Computed values

formula & symmetry & system & theory & remark & log10 of the Cu tracer diffusion coefficient (or its upper bound) at 800 K with 2% Cu vacancies, from MD with a universal interatomic potential [cm²/s] \\
\hline
Lu-Cu-Ga compound LuCuGa$_3$ & I4mm & element: Cu, temperature: 800, vacancies: 2 & PET-MAD, by classical dynamics & an upper limit & -8.00 \\